At the HSE06 ΔSCF on r²SCAN+rVV10 geometries level, a surface Al atom (bonded to F and 4 O, and to Cl of the adsorbate; 1.7 Å below the adsorbate-free surface's top heavy atom) beside intact adsorbed AlCl3 on amorphous Al2O3 surface at a coverage of 7.2 F atoms per nm² (adsorption density 0.90 nm⁻²) (remark: its lab check passed, but had no case like this; one small patch, and a learned potential made the glass; the surface is metastable, as it has a lower form; its calibration, in a metal, may not carry over; a bond of the surface opens) shows a binding energy E_b of the aluminum 2p3/2 level with respect to the vacuum level of the surface without adsorbates (calibrated to one measured line) of 81.81 eV.